Compound & Space group & System & Theory & Remark & Result & experiment \\
\hline
HfPdNiAl & #187 & neutral nickel on the hafnium site (14-fold site), 32-atom host supercell, chemical potentials taken from the elemental phases & PBEsol & - & defect formation energy 2.49 eV & - \\
Hf4GeSi & I422 & neutral Ge vacancy, 24-atom cell & vdW-DF-cx & - & density of states within about 0.4 eV of the Fermi level 0.559 states/eV per atom & - \\
WPtNi2 & I-4m2 & (100) surface, 5.5 Å film & vdW-DF3-opt1 & doubtful: it includes the strain energy of another functional's geometry & surface energy 3.05 J/m2 & - \\
scandium(III) telluride (Sc2Te3) & #148 & - & WC & - & shear modulus (Hill average) 26.66 GPa; Young's modulus (Hill average) 65.16 GPa; elastic constant C11 70.40 GPa; elastic constant C12 20.21 GPa; elastic constant C13 24.83 GPa; elastic constant C33 71.29 GPa & - \\
Ca4O3F2 & #12 & - & LDA & - & calculated band gap 4.01 eV & - \\
MoVSe2Te2 & #187 & - & LDA & - & density of states within about 0.4 eV of the Fermi level 0.527 states/eV per atom; spin polarisation near the Fermi level -18.33 %; largest spin moment on one atom 0.843 μB & - \\
Y8GaSe4S3 & #166 & - & r2SCAN & - & density of states within about 0.4 eV of the Fermi level 0.337 states/eV per atom & - \\
YScInN3 & P2/m & - & PBEsol & - & calculated widest gap near the Fermi level 1.044 eV; calculated gap between filled and empty levels 1.044 eV & - \\
Fe3Co2Ni7 & Pm & Zn substituting for Ni (site 3 of 4), 1 in 14 & PET-OMat-S (machine-learned potential) & - & substitution energy 0.06 eV & - \\
Ti2NbCN2 & I4mm & neutral N vacancy (next to 4 Nb and 2 Ti), 54-atom cell, from the pure elements & PBEsol & - & defect formation energy 2.41 eV & - \\
TaIr5 & #65 & - & MACE-MPA-0 (machine-learned potential) & - & energy of formation -0.40 eV/atom & - \\
NbSn4S6Se4 & #156 & phosphorus substituting for selenium (site 3 of 4), 1 of 12 replaced & rVV10 & - & substitution energy 1.55 eV & - \\
PtTe5(100) & #65 & d_slab = 8.2 Å & HSE12 & doubtful & density of states within about 0.2 eV of the Fermi level 0.473 states/eV per atom & - \\
stishovite (silica) & #136 & (100) surface, d_slab = 4.2 Å & PBEsol & - & surface energy 1.25 J/m2 & SiO2 (phase not stated): mean surface energy = 0.287 J/m² \\
Ru2CoNi(11-20) & #187 & d_slab = 6.5 Å & r2SCAN & doubtful & work function 4.42 eV & - \\
Ir2Co(100) & #12 & d_slab = 18.6 Å & HSE06 & - & work function 4.95 eV & - \\